crystal; case; functional; remark; EB(Rh 3d5/2) (EF = 0, calibrated to one experimental line) [eV]; Rh 3d5/2 binding energy shift relative to the substrate peak [eV]
bare Rh(111); "surface Rh atom (bonded to 9 Rh, and to Cl and W of the adsorbate; 0.2 Å above the adsorbate-free surface's top heavy atom; one of 2 alike) beside intact adsorbed WCl5, coverage 1.01 per nm²"; PBEsol ΔSCF on r2SCAN+rVV10 geometries; "its lab check passed, but had no case like this; includes a rearrangement of the slab; may be in another magnetic state; at best metastable, as a reacted form is lower"; 307.04; -0.17